Simulation summary

Within PET-OMat-S (machine-learned potential), NbW₂Mo₄ (I4mm) is found to have a volume per atom of 16.2 Å^3/atom. ZrTa7C4 (P3m1) was studied in r2SCAN, where its volume per atom equals 14.2 Å^3/atom.